Computed values

crystal	space group	system	theory	remark	surface energy [J/m2]
V2Cu3Sb4	P63/mmc	(10-10) surface	DFT-r2SCAN	-	1.0
As2FeV	P2_1/m, No. 11	(101) surface plane	DFT-r2SCAN	-	1.0
Hf3TiN2	C2/m	(31-1) surface	DFT-r2SCAN	-	1.9
F7KO4Re2	P2/c, No. 13	(110) surface plane	r2SCAN+rVV10	-	0.2
Mo2NaO6Sr	P4/mmm, No. 123	(100) surface plane	r2SCAN+rVV10	-	1.7
CuGaTe3Zn	Cm, No. 8	(51-2) surface plane	DFT-r2SCAN	-	0.4
BNb2	I4/mcm, No. 140	(321) surface plane	DFT-r2SCAN	-	3.0
Cs12Hg12InSb11Se36	Cm	(11-1) surface	DFT-r2SCAN	-	0.1
Al2Te3	Cc, No. 9	(201) surface plane	DFT-r2SCAN	-	0.3
Ca11CdO16Sr4	I4/mmm, No. 139	(001) surface plane	DFT-r2SCAN	-	0.7
AcGe3Ti	P6_3/mmc, No. 194	(21-30) surface plane	DFT-r2SCAN	-	1.2
FeGeMn2N	P4/mmm, No. 123	(001) surface plane	DFT-r2SCAN	perhaps lowered by a distortion	1.3
Ag2PbS2Te	Imm2, No. 44	(011) surface plane	r2SCAN+rVV10	-	0.3
Au7CaSr12	R-3, No. 148	(11-20) surface plane	DFT-r2SCAN	-	0.5
VMn2B4	Immm	(112) surface	DFT-r2SCAN	-	2.5
pyrochlore In2O7Pt2	-	(211) surface plane	DFT-r2SCAN	may be polar	2.1
Ce3Rh4	R-3	(3-1-21) surface	DFT-r2SCAN	-	1.2
HfGe2O6	C2/c	(11-1) surface	DFT-r2SCAN	-	0.9
Sc6Te2Se	C2/m	(101) surface	DFT-r2SCAN	-	0.9
CsH3Sr	Pm-3m, No. 221	(100) surface plane	r2SCAN+rVV10	-	0.4
GeK2Te4Zn	I-42m, No. 121	(110) surface plane	r2SCAN+rVV10	may be polar	0.7
Ge3Te4	P2_12_12_1, No. 19	(100) surface plane	r2SCAN+rVV10	-	0.2
Ga2Zr3	P4/mbm, No. 127	(100) surface plane	DFT-r2SCAN	-	1.9
Br6GdNa3	P2_1/c, No. 14	(10-2) surface plane	r2SCAN+rVV10	-	0.3
Ti2Ga5	Cmcm	(010) surface	DFT-r2SCAN	-	1.3
Hf14ZrMoO32	P1	(10-1) surface	DFT-r2SCAN	-	1.6
Rh5Y	P6/mmm, No. 191	(21-30) surface plane	DFT-r2SCAN	-	2.0
BCu2InS4	I-42m, No. 121	(103) surface plane	DFT-r2SCAN	-	0.5
RbV3O8	P21/m	(011) surface	DFT-r2SCAN	-	0.3
CIn4N3Zr8	P-3m1, No. 164	(10-11) surface plane	DFT-r2SCAN	-	1.6
CsCl-type PtZr	-	(100) surface plane	DFT-r2SCAN	-	1.3
AgCuGe2Li4	I-42d, No. 122	(102) surface plane	r2SCAN+rVV10	-	1.0